{"formula": "rhombohedral Mn2Ir4HgGe", "sg": "R-3m, No. 166", "xc": "GGA-PBE", "magnetic moment [μB per atom]": 1.02}
{"formula": "CoNiAl2", "sg": "Cmcm", "xc": "GGA-PBE", "magnetic moment [μB per atom]": 0.10}
{"formula": "triclinic MgP2Mo2O10", "sg": "P1, No. 1", "xc": "GGA-PBE", "magnetic moment [μB per atom]": 0.27}
{"formula": "Sr2GeMnO6", "sg": "P-3m1", "case": "at 3 GPa", "xc": "PBEsol0", "remark": "not the ground state", "magnetic moment [μB per atom]": 0.30}
{"formula": "tetragonal Sr2RuTaO6", "sg": "P4/mmm, No. 123", "xc": "HSE06 hybrid DFT", "magnetic moment [μB per atom]": 0.11}
{"formula": "tetragonal CoNiZnSn", "sg": "P4mm, No. 99", "xc": "rSCAN", "magnetic moment [μB per atom]": 0.25}
{"formula": "rhombohedral Co3Sn2", "sg": "R-3m, No. 166", "case": "+4.5% equibiaxial strain in (0001)", "xc": "GGA-PBEsol", "magnetic moment [μB per atom]": 0.30}
{"formula": "cubic Fe4AlGaO8", "sg": "F-43m, No. 216", "xc": "r2SCAN meta-GGA", "magnetic moment [μB per atom]": 1.29}